Calculated properties

Li2SrZn2Si2 (space group R-3m)
functional: r2SCAN, from the optical spectrum
conduction-electron plasma energy: 2.92 eV

Hf<sub>2</sub>ZrCo<sub>2</sub>Si<sub>3</sub> (space group Cmcm, orthorhombic)
functional: r2SCAN, from the optical spectrum
conduction-electron plasma energy: 2.78 eV

Lu<sub>2</sub>CoAl<sub>3</sub> (space group P6<sub>3</sub>/mmc, hexagonal)
functional: r2SCAN, from the optical spectrum
conduction-electron plasma energy: 2.41 eV

Ni<sub>8</sub>AlSi<sub>2</sub> (space group Immm, orthorhombic)
functional: r2SCAN, from the optical spectrum
conduction-electron plasma energy: 3.68 eV

DyNiAl (space group P-62m, hexagonal)
functional: r2SCAN, from the optical spectrum
conduction-electron plasma energy: 3.88 eV

Ta<sub>2</sub>Cr<sub>2</sub>C<sub>3</sub> (space group R-3m, rhombohedral)
functional: r2SCAN, from the optical spectrum
conduction-electron plasma energy: 1.87 eV

Ba<sub>4</sub>Zn<sub>3</sub>Ga<sub>5</sub> (space group P-6m2, hexagonal)
functional: r2SCAN, from the optical spectrum
conduction-electron plasma energy: 3.76 eV

Ca<sub>3</sub>GeN (space group Pm-3m, cubic)
functional: r2SCAN, from the optical spectrum
conduction-electron plasma energy: 2.92 eV

Hf3Si2 (space group P4/mbm)
functional: r2SCAN, from the optical spectrum
conduction-electron plasma energy: 3.58 eV

La<sub>2</sub>ON (space group R-3m, rhombohedral), wavelength: 633, thickness: 10
functional: PBEsol, from the optical spectrum
conduction-electron plasma energy: 5.28 eV

Rb2Mg5Ga3 (space group I4/mmm)
functional: r2SCAN, from the optical spectrum
conduction-electron plasma energy: 3.82 eV

cubic perovskite SrCrO<sub>3</sub>
functional: r2SCAN, from the optical spectrum
conduction-electron plasma energy: 2.55 eV

ordered Mg<sub>1.5</sub>Zn<sub>0.5</sub>Au (space group Cmmm, orthorhombic)
functional: r2SCAN, from the optical spectrum
conduction-electron plasma energy: 8.03 eV

Y<sub>2</sub>NiGe<sub>6</sub> (space group Cmce, orthorhombic), wavelength: 633, thickness: 10
functional: r2SCAN, from the optical spectrum
conduction-electron plasma energy: 2.35 eV

Zr<sub>5</sub>Al<sub>3</sub>C (space group P6<sub>3</sub>/mcm, hexagonal)
functional: r2SCAN, from the optical spectrum
conduction-electron plasma energy: 3.45 eV

Nb<sub>3</sub>Si<sub>2</sub> (space group P4/mbm, tetragonal)
functional: r2SCAN, from the optical spectrum
conduction-electron plasma energy: 4.07 eV